Simulation summary

1. La<sub>4</sub>NiAu<sub>3</sub> (space group Pmm2): r²SCAN density of states at the Fermi energy including spin-orbit interaction 0.79 per eV per atom
2. zirconium monochloride (space group P-3m1): r2SCAN+rVV10 total magnetic moment per atom 0.07 Bohr magnetons per atom
3. LiCaGdSe<sub>3</sub> (space group C2/m): HSE06 theoretical energy band gap 1.95 eV
4. Sm<sub>2</sub>(CN<sub>2</sub>)<sub>3</sub> (space group C2/m): r²SCAN conduction-band effective mass 0.81 m_0
5. FeSb<sub>2</sub>O<sub>4</sub> (space group P4<sub>2</sub>/m): r2SCAN+U shifted to the HSE06 gap theoretical absorption onset relative to the band gap 1.18 eV, photon energy hν at the 10 per micron onset of direct absorption 3.39 eV, linear absorption coefficient (direct transitions, 589 nm) 0.68 per μm, theoretical maximum power conversion efficiency of a 0.5 μm thick solar cell from direct absorption 13.7 %
6. CaIn5Ga (space group P4/mmm): r²SCAN shear modulus μ 11.8 GPa, Young's modulus of elasticity 32.3 GPa, lateral contraction ratio ν 0.38, ρ<sub>calc</sub> 6.29 g/cm^3, incompressibility K 43.2 GPa, universal anisotropic index 0.25
7. W<sub>2</sub>CoIr<sub>5</sub> (space group Amm2), Mössbauer signal from 193Ir nuclei: r²SCAN average isomer shift relative to Ir metal 0.62 mm/s
8. NiAl<sub>2</sub> (space group I4/mcm): r²SCAN average Bader volume of Ni 22.2 Å³, average Bader volume of Al 9.3 Å³
9. Y<sub>5</sub>Sn<sub>3</sub>C (space group P6<sub>3</sub>/mcm): r²SCAN Fermi-level DOS projected onto Y 4d orbitals (per eV per Y atom) 0.69, Fermi-level DOS projected onto Sn 5s orbitals (per eV per Sn atom) 0.009, Fermi-level DOS projected onto Sn 5p orbitals (per eV per Sn atom) 0.58, Fermi-level DOS projected onto C 2p orbitals (per eV per C atom) 0.50
10. RbCuPS4 (space group I4/mcm): r2SCAN+rVV10 Cu quadrupolar coupling constant C<sub>Q</sub> (absolute value) 12.8 MHz, highest NQR transition frequency for Cu 6.50 MHz, V<sub>zz</sub>(P) -0.59 ×10²¹ V/m², quadrupole asymmetry parameter for phosphorus 0.00, V<sub>zz</sub>(S) 16.6 ×10²¹ V/m², quadrupole asymmetry parameter for sulfur 0.59
11. LiAc<sub>2</sub>MoO<sub>6</sub> (space group P2<sub>1</sub>/c): r2SCAN+U number of 2p electrons per oxygen atom in filled states 4.8, centre of gravity of the occupied O 2p states with respect to the top of the valence band -3.61 eV
12. Co<sub>2</sub>Pt (space group Immm): r²SCAN imaginary part of the interband dielectric function at 3 eV 15, imaginary part of the interband dielectric function at 5 eV 5.9